Calculated properties

Formula; Case; Method; Remark; Core-level Al 2p binding-energy shift (relative to the perfect crystal) [eV]
corundum (aluminum oxide); P dopant on an O site, charge -1, atom: Al with 5 O at 1.81 to 2.16 Å and 1 P at 2.09 Å, 2.1 Å from the defect; HSE06 ΔSCF on r2SCAN geometries; such values missed their lab check, which had only other elements; -1.54